| formula | case | method | shortest Re-Re distance within the cluster [Å] | shortest distance to a surface N atom [Å] | net Bader charge on the cluster [e] | net Hirshfeld spin moment on the cluster [μB] | adhesion energy against the free cluster frozen in this shape (positive if bound) [eV] |
|---|---|---|---|---|---|---|---|
| Re_6 cluster on uncovered β-Mo₂N(001) | lowest heaped or upright form | DFT (PBEsol) | 2.44 | 2.01 | -0.62 | 0.0 | 20.31 |